Simulation summary

binary-encounter-Bethe (BEB) theory on G0W0 levels//ωB97X-D3(BJ) predicts that gaseous AlMeBr2 (name: dibromo(methyl)aluminium) (remark: not checked against measurements) has an electron-impact total ionization cross section (TICS) at 12 eV of 0.495 Å², an electron-impact total ionization cross section (TICS) at 15 eV of 2.76 Å², an electron-impact total ionization cross section (TICS) at 20 eV of 6.63 Å², an electron-impact total ionization cross section (TICS) at 30 eV of 11.3 Å², an electron-impact total ionization cross section (TICS) at 50 eV of 14.3 Å² and an electron-impact total ionization cross section (TICS) at 70 eV of 14.4 Å².

binary-encounter-Bethe (BEB) theory on G0W0 levels//ωB97X-D3(BJ) predicts that gaseous WF5(NiPr2) (name: (diisopropylamido)pentafluorotungsten) (remark: not checked against measurements) has an electron-impact total ionization cross section (TICS) at 12 eV of 0.177 Å², an electron-impact total ionization cross section (TICS) at 15 eV of 1.42 Å², an electron-impact total ionization cross section (TICS) at 20 eV of 6.75 Å², an electron-impact total ionization cross section (TICS) at 30 eV of 15.9 Å², an electron-impact total ionization cross section (TICS) at 50 eV of 24.6 Å² and an electron-impact total ionization cross section (TICS) at 70 eV of 27.5 Å².

binary-encounter-Bethe (BEB) theory on G0W0 levels//ωB97X-D3(BJ) gives gaseous SiS2 (name: silicon disulfide) (remark: not checked against measurements) an electron-impact total ionization cross section (TICS) at 12 eV of 0.581 Å², an electron-impact total ionization cross section (TICS) at 15 eV of 2.48 Å², an electron-impact total ionization cross section (TICS) at 20 eV of 5.30 Å², an electron-impact total ionization cross section (TICS) at 30 eV of 8.64 Å², an electron-impact total ionization cross section (TICS) at 50 eV of 10.7 Å² and an electron-impact total ionization cross section (TICS) at 70 eV of 10.6 Å².

binary-encounter-Bethe (BEB) theory on G0W0 levels//ωB97X-D3(BJ) gives gaseous SbCl2(OiPr) (name: dichloro(isopropoxo)antimony) (remark: not checked against measurements) an electron-impact total ionization cross section (TICS) at 12 eV of 0.421 Å², an electron-impact total ionization cross section (TICS) at 15 eV of 2.91 Å², an electron-impact total ionization cross section (TICS) at 20 eV of 7.95 Å², an electron-impact total ionization cross section (TICS) at 30 eV of 15.0 Å², an electron-impact total ionization cross section (TICS) at 50 eV of 20.4 Å² and an electron-impact total ionization cross section (TICS) at 70 eV of 21.4 Å².

binary-encounter-Bethe (BEB) theory on G0W0 levels//ωB97X-D3(BJ) gives gaseous WO2(OtBu)2 (name: bis(tert-butoxo)dioxotungsten) (remark: not checked against measurements) an electron-impact total ionization cross section (TICS) at 12 eV of 0.413 Å², an electron-impact total ionization cross section (TICS) at 15 eV of 3.05 Å², an electron-impact total ionization cross section (TICS) at 20 eV of 10.2 Å², an electron-impact total ionization cross section (TICS) at 30 eV of 21.1 Å², an electron-impact total ionization cross section (TICS) at 50 eV of 30.6 Å² and an electron-impact total ionization cross section (TICS) at 70 eV of 33.1 Å².

binary-encounter-Bethe (BEB) theory on G0W0 levels//ωB97X-D3(BJ) gives gaseous GeF2Br (name: bromodifluorogermyl radical) (remark: not checked against measurements) an electron-impact total ionization cross section (TICS) at 12 eV of 0.111 Å², an electron-impact total ionization cross section (TICS) at 15 eV of 0.977 Å², an electron-impact total ionization cross section (TICS) at 20 eV of 2.89 Å², an electron-impact total ionization cross section (TICS) at 30 eV of 5.77 Å², an electron-impact total ionization cross section (TICS) at 50 eV of 8.26 Å² and an electron-impact total ionization cross section (TICS) at 70 eV of 8.92 Å².

binary-encounter-Bethe (BEB) theory on G0W0 levels//ωB97X-D3(BJ) gives gaseous ZnH(OSiMe3) (name: hydrido(trimethylsiloxo)zinc) (remark: not checked against measurements) an electron-impact total ionization cross section (TICS) at 12 eV of 0.424 Å², an electron-impact total ionization cross section (TICS) at 15 eV of 2.22 Å², an electron-impact total ionization cross section (TICS) at 20 eV of 6.22 Å², an electron-impact total ionization cross section (TICS) at 30 eV of 11.9 Å², an electron-impact total ionization cross section (TICS) at 50 eV of 16.6 Å² and an electron-impact total ionization cross section (TICS) at 70 eV of 17.7 Å².

binary-encounter-Bethe (BEB) theory on G0W0 levels//ωB97X-D3(BJ) predicts that gaseous ZnEtCl (name: chloro(ethyl)zinc) (remark: not checked against measurements) has an electron-impact total ionization cross section (TICS) at 12 eV of 0.344 Å², an electron-impact total ionization cross section (TICS) at 15 eV of 1.74 Å², an electron-impact total ionization cross section (TICS) at 20 eV of 4.46 Å², an electron-impact total ionization cross section (TICS) at 30 eV of 8.38 Å², an electron-impact total ionization cross section (TICS) at 50 eV of 11.6 Å² and an electron-impact total ionization cross section (TICS) at 70 eV of 12.3 Å².

binary-encounter-Bethe (BEB) theory on G0W0 levels//ωB97X-D3(BJ) gives gaseous Ge(NCO)4 (name: tetrakis(isocyanato)germane) (remark: not checked against measurements) an electron-impact total ionization cross section (TICS) at 12 eV of 0.0266 Å², an electron-impact total ionization cross section (TICS) at 15 eV of 1.28 Å², an electron-impact total ionization cross section (TICS) at 20 eV of 4.52 Å², an electron-impact total ionization cross section (TICS) at 30 eV of 10.8 Å², an electron-impact total ionization cross section (TICS) at 50 eV of 17.2 Å² and an electron-impact total ionization cross section (TICS) at 70 eV of 19.4 Å².

binary-encounter-Bethe (BEB) theory on G0W0 levels//ωB97X-D3(BJ) gives gaseous GaCl2(dmae) (name: dichloro(2-dimethylaminoethoxo)gallium) (remark: not checked against measurements) an electron-impact total ionization cross section (TICS) at 12 eV of 0.590 Å², an electron-impact total ionization cross section (TICS) at 15 eV of 3.03 Å², an electron-impact total ionization cross section (TICS) at 20 eV of 8.19 Å², an electron-impact total ionization cross section (TICS) at 30 eV of 15.8 Å², an electron-impact total ionization cross section (TICS) at 50 eV of 22.4 Å² and an electron-impact total ionization cross section (TICS) at 70 eV of 23.9 Å².

binary-encounter-Bethe (BEB) theory on G0W0 levels//ωB97X-D3(BJ) gives gaseous TaCl4(dmae) (name: tetrachloro(2-dimethylaminoethoxo)tantalum) (remark: not checked against measurements) an electron-impact total ionization cross section (TICS) at 12 eV of 0.857 Å², an electron-impact total ionization cross section (TICS) at 15 eV of 4.73 Å², an electron-impact total ionization cross section (TICS) at 20 eV of 12.4 Å², an electron-impact total ionization cross section (TICS) at 30 eV of 23.1 Å², an electron-impact total ionization cross section (TICS) at 50 eV of 31.7 Å² and an electron-impact total ionization cross section (TICS) at 70 eV of 33.5 Å².

binary-encounter-Bethe (BEB) theory on G0W0 levels//ωB97X-D3(BJ) gives gaseous SnCl4(PMe3) (name: tetrachloro(trimethylphosphine)tin) (remark: not checked against measurements) an electron-impact total ionization cross section (TICS) at 12 eV of 0.880 Å², an electron-impact total ionization cross section (TICS) at 15 eV of 4.73 Å², an electron-impact total ionization cross section (TICS) at 20 eV of 12.1 Å², an electron-impact total ionization cross section (TICS) at 30 eV of 22.2 Å², an electron-impact total ionization cross section (TICS) at 50 eV of 29.6 Å² and an electron-impact total ionization cross section (TICS) at 70 eV of 30.6 Å².

binary-encounter-Bethe (BEB) theory on G0W0 levels//ωB97X-D3(BJ) predicts that gaseous AlBrI2 (name: bromodiiodoaluminium) (remark: not checked against measurements) has an electron-impact total ionization cross section (TICS) at 12 eV of 1.35 Å², an electron-impact total ionization cross section (TICS) at 15 eV of 4.87 Å², an electron-impact total ionization cross section (TICS) at 20 eV of 9.64 Å², an electron-impact total ionization cross section (TICS) at 30 eV of 15.0 Å², an electron-impact total ionization cross section (TICS) at 50 eV of 17.8 Å² and an electron-impact total ionization cross section (TICS) at 70 eV of 17.5 Å².